Computed values

Q: What does HSE06 give for monoclinic BiMgN4SbZn [Pc, monoclinic]?
A: The mixing energy relative to Mg2BiSbN4 and Zn2BiSbN4 in the Pmn21 structure is 1.777 meV atom⁻¹.

Task: estimate the B3LYP result for triclinic ordered Mg1.5Zn0.5BiSbN4 [P1, triclinic] (remark: doubtful: it includes the strain energy of another functional's geometry).
Answer: mixing energy relative to Mg2BiSbN4 and Zn2BiSbN4 in the Pmn21 structure -0.578 meV atom⁻¹